Simulation summary

Lu3InN4 (C2/c); PET-MAD-S 1.6 (machine-learned potential); shear modulus (VRH average): 124.8 GPa; Hill Young's modulus EH: 299.4 GPa; highest zone-center phonon frequency of the computed cell: 590.3 cm^-1; ΔE relative to the C2/m ordered structure (42% unlike pairs): 0.433 meV atom⁻¹
holmium antimonide (Fm-3m), in the unit cell of HoBi; DFT (r2SCAN); electronic density of states near the Fermi level (within about 0.2 eV): 0.574 states/eV per atom; Fermi-surface average of vF: 1.117 10⁵ m/s; spin polarization near EF: -72.71 %; max. atomic spin moment ms: 3.808 μB [experiment: unstrained HoSb (Fm-3m): ordered moment 9.3 μB (for Ho)]
4H-gallium selenide, +2.4% biaxial strain parallel to (0001); PBE+D3(BJ); lattice constant a: 3.862 angstrom; lattice parameter c: 31.38 angstrom; density: 4.874 g/cc; nearest-neighbor distance averaged over all atoms: 2.475 angstrom; min. Se–1NN distance: 2.501 angstrom; maximum first-shell Se–neighbour separation r_max: 2.502 angstrom [experiment: unstrained GaSe (hexagonal): density 5.03 g/cm³ (300 K); unstrained GaSe (δ, P63mc): a = 3.755, c = 31.99 Å (single crystal, X-ray diffraction)]
KMg2Ga (F-43m); DFT-PBE; electronic density of states near the Fermi level (within about 0.2 eV): 0.554 states/eV per atom; Fermi-surface average of vF: 6.069 10⁵ m/s
Nb3TiO8 (P2/m); DFT-PBEsol; lattice constant a: 4.822 angstrom; unit-cell edge length b: 2.919 angstrom; lattice parameter c: 9.635 angstrom; density: 5.566 g/cc; nearest-neighbor distance averaged over all atoms: 1.991 angstrom; interaxial angle β in the conventional cell: 90.68 degrees
antiperovskite Ca3NBi (Pm-3m); PBE+D3 (remark: without LO-TO splitting); highest Γ-point phonon frequency: 300 cm^-1
Sc2PN (P4/mmm); DFT-PBE; K0: 124 GPa
SrCu2O2 (I4_1/amd); SevenNet-l3i5 (machine-learned potential); formation energy per atom: -1.4 eV/atom
GaAl2As2P (Cm), +2.4% strain applied along the [100] axis; DFT-PBE; mean atomic volume: 23 Å³ per atom
MgYAuPb (F-43m), +2% biaxial strain parallel to (001); DFT-PBE (remark: without LO-TO splitting); highest Γ-point phonon frequency: 174 cm^-1
MnFeNi6 (P4/mmm), +3% [001] uniaxial strain, lateral dimensions fixed; MEAM (force field); strain energy: 7.551 meV atom⁻¹; σ (uniaxial, tension positive): 6.962 GPa
Na4MnAuO5 (Cmcm); DFT (r2SCAN); magnetization M: 0.4 μ_B/atom